Calculated properties

rutile NbO2 (space group P42/mnm), relaxed using the r2SCAN functional
functional: LAK + Boltzmann transport with a constant mean free path
remark: not checked against measurements; the lattice has imaginary phonons at 295 K in one or more functionals
transverse ordinary magnetoresistance Δρ/ρ0 (three-axis mean, B × mean free path = 100 T·nm): 0.20 %
transverse ordinary magnetoresistance Δρ/ρ0 (three-axis mean, B × mean free path = 1000 T·nm): 12 %
orbital Δρ∥/ρ0 averaged over three axes at Bℓ = 100 T·nm: 0.16 %
orbital Δρ∥/ρ0 averaged over three axes at Bℓ = 1000 T·nm: 7.5 %

L12 Ir3Ta, relaxed using the r2SCAN functional
functional: HSE06 + Boltzmann transport with a constant mean free path
remark: not checked against measurements
transverse ordinary magnetoresistance Δρ/ρ0 (three-axis mean, B × mean free path = 100 T·nm): 0.32 %
transverse ordinary magnetoresistance Δρ/ρ0 (three-axis mean, B × mean free path = 1000 T·nm): 22 %
orbital Δρ∥/ρ0 averaged over three axes at Bℓ = 100 T·nm: 0.054 %
orbital Δρ∥/ρ0 averaged over three axes at Bℓ = 1000 T·nm: 0.84 %

CaPtAl (space group Pnma), r2SCAN structure, axes b < a < c
functional: r²SCAN + spin-orbit coupling + Boltzmann transport with a constant mean free path
remark: not checked against measurements
transverse ordinary magnetoresistance Δρ/ρ0 (three-axis mean, B × mean free path = 100 T·nm): 2.8 %
transverse ordinary magnetoresistance Δρ/ρ0 (three-axis mean, B × mean free path = 1000 T·nm): 82 %
orbital Δρ∥/ρ0 averaged over three axes at Bℓ = 100 T·nm: 1.1 %
orbital Δρ∥/ρ0 averaged over three axes at Bℓ = 1000 T·nm: 24 %

Lu3Cu4Ge4 (space group Immm), r2SCAN structure, axes a < b < c
functional: r²SCAN + spin-orbit coupling + Boltzmann transport with a constant mean free path
remark: not checked against measurements
transverse ordinary magnetoresistance Δρ/ρ0 (three-axis mean, B × mean free path = 100 T·nm): 1.5 %
transverse ordinary magnetoresistance Δρ/ρ0 (three-axis mean, B × mean free path = 1000 T·nm): 37 %
orbital Δρ∥/ρ0 averaged over three axes at Bℓ = 100 T·nm: 0.47 %
orbital Δρ∥/ρ0 averaged over three axes at Bℓ = 1000 T·nm: 8.3 %

RuSn2 (space group I4/mcm), r2SCAN structure
functional: r²SCAN + spin-orbit coupling + Boltzmann transport with a constant mean free path
remark: not checked against measurements
transverse ordinary magnetoresistance Δρ/ρ0 (three-axis mean, B × mean free path = 100 T·nm): 1.7 %
transverse ordinary magnetoresistance Δρ/ρ0 (three-axis mean, B × mean free path = 1000 T·nm): 45 %
orbital Δρ∥/ρ0 averaged over three axes at Bℓ = 100 T·nm: 1.5 %
orbital Δρ∥/ρ0 averaged over three axes at Bℓ = 1000 T·nm: 25 %

FKNb4O5 (space group P4/mmm), relaxed using the r2SCAN functional
functional: r²SCAN + spin-orbit coupling + Boltzmann transport with a constant mean free path
remark: not checked against measurements
transverse ordinary magnetoresistance Δρ/ρ0 (three-axis mean, B × mean free path = 100 T·nm): 0.58 %
transverse ordinary magnetoresistance Δρ/ρ0 (three-axis mean, B × mean free path = 1000 T·nm): 33 %
orbital Δρ∥/ρ0 averaged over three axes at Bℓ = 100 T·nm: 0.043 %
orbital Δρ∥/ρ0 averaged over three axes at Bℓ = 1000 T·nm: 0.90 %

ZrRu3C (space group Pm-3m), r2SCAN structure
functional: HSE06 + Boltzmann transport with a constant mean free path
remark: not checked against measurements
transverse ordinary magnetoresistance Δρ/ρ0 (three-axis mean, B × mean free path = 100 T·nm): 0.35 %
transverse ordinary magnetoresistance Δρ/ρ0 (three-axis mean, B × mean free path = 1000 T·nm): 26 %
orbital Δρ∥/ρ0 averaged over three axes at Bℓ = 100 T·nm: 0.017 %
orbital Δρ∥/ρ0 averaged over three axes at Bℓ = 1000 T·nm: 0.51 %

In3Pd2 (space group P-3m1), relaxed using the r2SCAN functional
functional: LAK + Boltzmann transport with a constant mean free path
remark: not checked against measurements
transverse ordinary magnetoresistance Δρ/ρ0 (three-axis mean, B × mean free path = 100 T·nm): 1.0 %
transverse ordinary magnetoresistance Δρ/ρ0 (three-axis mean, B × mean free path = 1000 T·nm): 33 %
orbital Δρ∥/ρ0 averaged over three axes at Bℓ = 100 T·nm: 0.49 %
orbital Δρ∥/ρ0 averaged over three axes at Bℓ = 1000 T·nm: 11 %

Hf5NiSb3 (space group P63/mcm), relaxed using the r2SCAN functional
functional: r²SCAN + Boltzmann transport with a constant mean free path
remark: not checked against measurements
transverse ordinary magnetoresistance Δρ/ρ0 (three-axis mean, B × mean free path = 100 T·nm): 3.7 %
transverse ordinary magnetoresistance Δρ/ρ0 (three-axis mean, B × mean free path = 1000 T·nm): 98 %
orbital Δρ∥/ρ0 averaged over three axes at Bℓ = 100 T·nm: 1.7 %
orbital Δρ∥/ρ0 averaged over three axes at Bℓ = 1000 T·nm: 24 %

As2Ni2Sr (space group I4/mmm), relaxed using the r2SCAN functional
functional: LAK + Boltzmann transport with a constant mean free path
remark: not checked against measurements
transverse ordinary magnetoresistance Δρ/ρ0 (three-axis mean, B × mean free path = 100 T·nm): 1.1 %
transverse ordinary magnetoresistance Δρ/ρ0 (three-axis mean, B × mean free path = 1000 T·nm): 34 %
orbital Δρ∥/ρ0 averaged over three axes at Bℓ = 100 T·nm: 0.39 %
orbital Δρ∥/ρ0 averaged over three axes at Bℓ = 1000 T·nm: 10 %

BiPd (space group P63/mmc), relaxed using the r2SCAN functional
functional: PBEsol + Boltzmann transport with a constant mean free path
remark: not checked against measurements
transverse ordinary magnetoresistance Δρ/ρ0 (three-axis mean, B × mean free path = 100 T·nm): 0.89 %
transverse ordinary magnetoresistance Δρ/ρ0 (three-axis mean, B × mean free path = 1000 T·nm): 27 %
orbital Δρ∥/ρ0 averaged over three axes at Bℓ = 100 T·nm: 0.39 %
orbital Δρ∥/ρ0 averaged over three axes at Bℓ = 1000 T·nm: 11 %

BaBi3 (space group Pm-3m), relaxed using the r2SCAN functional
functional: r²SCAN + Boltzmann transport with a constant mean free path
remark: not checked against measurements; without dispersion, so weakly bound layers or chains may lie too far apart; the lattice has imaginary phonons at 295 K in one or more functionals
transverse ordinary magnetoresistance Δρ/ρ0 (three-axis mean, B × mean free path = 100 T·nm): 2.1 %
transverse ordinary magnetoresistance Δρ/ρ0 (three-axis mean, B × mean free path = 1000 T·nm): 45 %
orbital Δρ∥/ρ0 averaged over three axes at Bℓ = 100 T·nm: 0.89 %
orbital Δρ∥/ρ0 averaged over three axes at Bℓ = 1000 T·nm: 15 %

ScRh3Si7 (space group R-3c), r2SCAN structure
functional: r²SCAN + spin-orbit coupling + Boltzmann transport with a constant mean free path
remark: not checked against measurements
transverse ordinary magnetoresistance Δρ/ρ0 (three-axis mean, B × mean free path = 100 T·nm): 1.2 %
transverse ordinary magnetoresistance Δρ/ρ0 (three-axis mean, B × mean free path = 1000 T·nm): 63 %
orbital Δρ∥/ρ0 averaged over three axes at Bℓ = 100 T·nm: 0.54 %
orbital Δρ∥/ρ0 averaged over three axes at Bℓ = 1000 T·nm: 17 %

GaHfPd (space group P-62c), relaxed using the r2SCAN functional
functional: r²SCAN + spin-orbit coupling + Boltzmann transport with a constant mean free path
remark: not checked against measurements
transverse ordinary magnetoresistance Δρ/ρ0 (three-axis mean, B × mean free path = 100 T·nm): 2.5 %
transverse ordinary magnetoresistance Δρ/ρ0 (three-axis mean, B × mean free path = 1000 T·nm): 63 %
orbital Δρ∥/ρ0 averaged over three axes at Bℓ = 100 T·nm: 1.2 %
orbital Δρ∥/ρ0 averaged over three axes at Bℓ = 1000 T·nm: 29 %

Ge3PdSr (space group I4mm), relaxed using the r2SCAN functional
functional: PBEsol + Boltzmann transport with a constant mean free path
remark: not checked against measurements
transverse ordinary magnetoresistance Δρ/ρ0 (three-axis mean, B × mean free path = 100 T·nm): 1.6 %
transverse ordinary magnetoresistance Δρ/ρ0 (three-axis mean, B × mean free path = 1000 T·nm): 46 %
orbital Δρ∥/ρ0 averaged over three axes at Bℓ = 100 T·nm: 0.71 %
orbital Δρ∥/ρ0 averaged over three axes at Bℓ = 1000 T·nm: 15 %

In3Ir (space group P42/mnm), relaxed using the r2SCAN functional
functional: r²SCAN + spin-orbit coupling + Boltzmann transport with a constant mean free path
remark: not checked against measurements
transverse ordinary magnetoresistance Δρ/ρ0 (three-axis mean, B × mean free path = 100 T·nm): 3.0 %
transverse ordinary magnetoresistance Δρ/ρ0 (three-axis mean, B × mean free path = 1000 T·nm): 100 %
orbital Δρ∥/ρ0 averaged over three axes at Bℓ = 100 T·nm: 1.9 %
orbital Δρ∥/ρ0 averaged over three axes at Bℓ = 1000 T·nm: 35 %